Calculated properties

* titanium trialuminide (#139), vacancy-mediated migration of iron, on the Al sublattice, in a pair with one Al vacancy: PBEsol on r²SCAN geometries (remark: not checked against measurements) solute–vacancy binding energy (positive = attractive) 0.25 eV
* pair of neutral P and Co atoms in vacuum, lowest-energy spin-unrestricted solution found: scalar-relativistic r²SCAN ⟨S²⟩ at 0.2 Å 0.00, ⟨S²⟩ at 0.25 Å 2.01, ⟨S²⟩ at 0.3 Å 2.01, ⟨S²⟩ at 0.35 Å 2.01, ⟨S²⟩ at 0.4 Å 2.00, ⟨S²⟩ at 0.45 Å 2.00
* one Rh atom on free-standing monolayer 1H-MoTe2 with one Te vacancy in the upper face: r²SCAN+rVV10 (remark: this method missed its lab check) Eb at the lowest-energy site, relative to the free atom (positive = bound) 5.32 eV, transition-state energy for penetration relative to the free atom -2.70 eV, E_f at the lowest-energy site (μ_Rh = bulk Rh) 0.47 eV, energy of the penetration transition state referenced to bulk Rh 3.09 eV, most favourable site energy, adatom on the perfect sheet taken as zero -2.25 eV, energy at the top of the pass-through path measured from the adatom state on the pristine monolayer 0.37 eV
* a-Al2O3 with an OH site density of 7.2 sites/nm², reaction O-H* + MoO2Cl2 → O-MoO2Cl* + HCl at a full inhibitor layer of hexanethiol (bound by HexSH + OH* → C6H13S* + H2O; 4.5 per nm²), lateral cell area 1.11 nm², under 10 Pa of gas: transition-state theory on optB88-vdW//r²SCAN+rVV10 (remark: not checked against measurements; one patch of a glass that a learned potential made; the slab has a lower form; with estimated vibrations) log10 of the rate constant from the adsorbed state in s⁻¹ at 400 °C 2.4